crystal  case  functional  remark  result
Ge-doped rutile TiO2 (1 Ge replacing Ti in 8 formula units)  (110) epi film, biaxial strain 0%, SG C2/m, ideal rutile axes a ≤ b  GGA-PBEsol  the same calculation in r2SCAN+rVV10 missed its lab check; for one orientation of the dopants; r2SCAN+rVV10 missed a lab check of how strain shifts anatase's soft mode; undoped rutile TiO2 comes out much too soft  soft-mode frequency along a 67 cm-1; soft-mode frequency along b 67 cm-1; soft-mode frequency along c 96 cm-1; soft-mode share of the ionic permittivity along a 0.34; soft-mode share of the ionic permittivity along b 0.34; soft-mode share of the ionic permittivity along c 0.57
pair of neutral He and Xe atoms in vacuum  head-on impact, CM-frame energies, lowest electronic state obtained  scalar-relativistic Hartree-Fock  the same calculation in r2SCAN missed its lab check on noble gases' repulsion below 80 eV  distance of closest approach (at 1 eV) 2.197 Å; distance of closest approach (at 3 eV) 1.842 Å; distance of closest approach (at 10 eV) 1.424 Å; distance of closest approach (at 30 eV) 1.038 Å; distance of closest approach (at 100 eV) 0.722 Å; distance of closest approach (at 300 eV) 0.4869 Å